Calculated properties

HSE06 gives Cs2LiAg3Cl6 (space group C2) a theoretical lowest direct bandgap of 3.94 eV. r2SCAN+U predicts that K2CoO3 (space group Cmce) has a D_calc of 3.02 g/cc and an energy above the lowest-energy combination of other phases of -14 meV per atom. r2SCAN predicts that BaCuSe2 (space group I4/mmm) has a theoretical bandgap of 1.02 eV. r2SCAN gives LaNiAs (space group I4_1md) a D_calc of 7.34 g/cc, an atomization energy per atom of 4.99 eV per atom and a DOS at E_F of 0.513 per eV per atom. r2SCAN gives Be4GaNTe4 (space group I-4) a net spin moment of 0.00 μB/atom. r2SCAN+U predicts that Li2Ni3RuO8 (space group P1) has a V/N of 9.8 A^3/atom. r2SCAN+rVV10 gives TaVBr6 (space group P-31m) a V/N of 28.4 A^3/atom. r2SCAN gives ScCrFeSi2 (space group P4/nmm) a D_calc of 4.72 g/cc, an energy above the lowest-energy combination of other phases of 54 meV per atom, an atomization energy per atom of 4.77 eV per atom and a DOS at E_F of 0.47 per eV per atom. r2SCAN predicts that Rh2TiAl (space group P63/mmc) has a V/N of 15.2 A^3/atom. PBE gives NbMnSb (space group F-43m) a V/N of 18.5 A^3/atom. spin-polarised G0W0 from HSE06 predicts that Ni6SiO8 (space group Fm-3m) (start: HSE06) has an E(lowest unoccupied d) − E_CBM (G₀W₀/HSE06) of 0.14 eV. r2SCAN+D4 predicts that ClO2 (space group P-1) has a D_calc of 2.38 g/cc and an energy above the lowest-energy combination of other phases of 202 meV per atom. r2SCAN predicts that Cs2GeF6 (space group Fm-3m) has a B_0 of 19 GPa. r2SCAN+U gives Bi2VO5 (space group Imm2) a D_calc of 7.89 g/cc. DD-RSH-CAM gives MgS4 (space group C2) a theoretical DD-RSH-CAM minimum direct gap minus fundamental gap of 0.47 eV. r2SCAN+D3 gives ScSI (space group Pmmn) an E_f of -1.89 eV per atom.